bare a-HfO₂, etch step CH3Cl(g) → CH3 (on 1 O) + Cl (on 1 Hf) (CH3Cl breaking its C-Cl bond), 1.19 nm² cell | r²SCAN+rVV10 (remark: one patch of a glass that a learned potential made) | Cl-C separation at the saddle point (bond broken in the reaction): 2.34 Å | lower bound on the imaginary frequency of the transition state: 490 cm-1
SrTiO₃(001) (tetragonal phase, SrO termination, no adsorbates), etch step CH3Cl(g) → CH3 (on 1 O and 1 Sr) + Cl (on 2 Sr) (CH3Cl breaking its C-Cl bond), 1.21 nm² cell | r²SCAN+rVV10 | Cl-C separation at the saddle point (bond broken in the reaction): 2.20 Å | lower bound on the imaginary frequency of the transition state: 507 cm-1
uncovered Pd(111) surface, etch step CH3Cl(g) → CH3 (on 1 Pd) + Cl (on 3 Pd) (CH3Cl breaking its C-Cl bond), 1.05 nm² cell | r²SCAN+rVV10 (remark: r2SCAN+rVV10's magnetism here may be an artefact) | Cl-C separation at the saddle point (bond broken in the reaction): 2.50 Å | lower bound on the imaginary frequency of the transition state: 226 cm-1
uncovered Mo(110) surface, etch step CH3Cl(g) → CH3 (on 3 Mo) + Cl (on 3 Mo) (CH3Cl breaking its C-Cl bond), 1.12 nm² cell | r²SCAN+rVV10 (remark: its electronic state is in doubt) | Cl-C separation at the saddle point (bond broken in the reaction): 2.22 Å | lower bound on the imaginary frequency of the transition state: 424 cm-1